Simulation summary

crystal, space group, case, theory, remark, result
gas-phase ion-pair formation e⁻ + ZrCl3(OMe) → ZrCl2(OMe)⁺ + Cl⁻ + e⁻, -, -, ωB97M-V//ωB97X-D3(BJ), not checked against measurements, thermodynamic threshold energy at 0 K 8.56 eV
β-Si₃N₄, -, "B–P defect pair (B_Si–P_Si), charge +1, spin 1/2, about C1 symmetry, nucleus: N with 3 Si at 1.74 Å, 2.83 Å from the atom with the most spin", HSE06, -, ¹⁴N Fermi contact hyperfine constant 5.82 MHz; axial part b of the ¹⁴N hyperfine interaction (A∥ = a_iso + 2b) 4.98 MHz; quadrupolar coupling constant C_Q for nitrogen-14 -1.47 MHz; asymmetry parameter η 0.05; N↑ − N↓ in the atom's Voronoi cell 0.086 electrons; s-orbital spin population in the atom's PAW sphere 0.003 electrons
alpha-quartz SiO₂, -, "C dopant on an O site, total spin moment of 1 μB in the +1 charge state and 2 μB in the 0 charge state, with a metastable structure in the 0 charge state", r²SCAN, one charge is never the lowest (negative U); such values missed their lab check, structural relaxation energy of the q = +1 state from the atomic positions of the q = 0 state 2.29 eV
hexagonal TaN, P6̄m2, "F bound to the N vacancy, 6 Ta and 8 N around the fluorine atom", RPBE on rescaled r2SCAN geometries, not checked against measurements, "interstitial F–vacancy binding energy without zero-point correction (positive = attractive) 3.02 eV; F–vacancy binding energy (relative to interstitial F, positive for attraction, with r2SCAN ZPE correction) 3.08 eV"
amorphous In-Ga-Zn oxide (In:Ga:Zn = 1:1:2), -, "Zn atom (neighbours O at 1.84, 1.92 and 1.95 Å; nearest metal In at 2.89 Å; 2.16 Å from the defect) at an O vacancy (charge +1; the missing O was bonded to 1 In, 1 Ga and 2 Zn; nearest metals Ga at 1.7 Å, Zn at 2.2 Å, In at 2.4 Å, Zn at 2.9 Å and Ga at 3.2 Å)", r²SCAN, a learned potential made the glass; this form is never the stable one in HSE06, s-orbital spin population in the atom's PAW sphere 0.006 electrons; n_p↑ − n_p↓ within the atomic PAW sphere 0.017 electrons; l = 2 spin population in the atom's PAW augmentation sphere 0.014 electrons
"NiSi(010) (clean surface, Pnma indexing, b = shortest axis)", -, "surface Si atom (bonded to 4 Ni and Si, and to S of the adsorbate; level with the adsorbate-free surface's top heavy atom) beside reacted EtSH (split into C2H5S (on Si) and H (on Si)), adsorbed at an areal density of 0.89/nm²", PBEsol ΔSCF on r2SCAN+rVV10 geometries, "its lab check passed, but had no case like this; the thin slab distorts; the surface is metastable, as it has a lower form; other products may be lower", "Si 2p3/2 core-level binding energy (CLBE, Fermi-level reference, aligned to one measured peak) 99.75 eV; ΔBE(Si 2p3/2) vs. the substrate peak -0.01 eV"
aqueous cleavage of the Ge-Si bond of Ge(OSiH3)3-SiH3 (a cluster model of SiGe under its native oxide) by water, -, "adduct-free direct route in pure H₂O, 3 explicit waters in addition to the reactants", PBE0-D3(BJ)/SMD//B3LYP-D4, this method missed its lab check; the change with temperature is unreliable; ωB97M-V's barriers for Ge and SiGe are far above those from measured etch rates, log10 of the Eyring rate constant per bond (s⁻¹) in pure water at 80 °C -14.1; log10 of the Eyring rate constant per bond (s⁻¹) in pure water at 160 °C -10.6
uncovered (0001) face of cobalt, -, "Hf atom (bonded to 4 Cl, and to 3 Co of the surface) of intact adsorbed HfCl4, adsorbed at an areal density of 1.19/nm²", r2SCAN on r2SCAN+rVV10 geometries, -, "Bader effective charge of hafnium in the ground state 1.97 e; Bader charge on core-ionised Hf, counting the hole's positive charge 1.66 e; m_spin at the Hf site (ground state) -0.45 μB; local spin moment m_s(Hf) with the core hole present -0.69 μB; increase in the adsorbate's Bader electron population with the core hole (an overestimate of the charge transfer) 1.14"